* amorphous Al60Hf40 oxide: r²SCAN+rVV10 (remark: a learned potential made the glass) high-frequency dielectric constant ε<sub>∞</sub> 3.52, zero-frequency dielectric constant 12.8
* melt-quenched amorphous Hf<sub>0.89</sub>Si<sub>0.06</sub>Ta<sub>0.05</sub>O<sub>2.02</sub>: r²SCAN+rVV10 (remark: a learned potential made the glass) high-frequency dielectric constant ε<sub>∞</sub> 4.26, zero-frequency dielectric constant 18.8
* melt-quenched amorphous La<sub>0.38</sub>Ti<sub>0.33</sub>Zr<sub>0.29</sub>O<sub>1.81</sub>: r²SCAN+rVV10 (remark: a learned potential made the glass) high-frequency dielectric constant ε<sub>∞</sub> 4.57, zero-frequency dielectric constant 24.6
* melt-quenched amorphous HfZrO<sub>x</sub> (Hf:Zr = 64:36): r²SCAN+rVV10 (remark: a learned potential made the glass) high-frequency dielectric constant ε<sub>∞</sub> 4.54, zero-frequency dielectric constant 22.2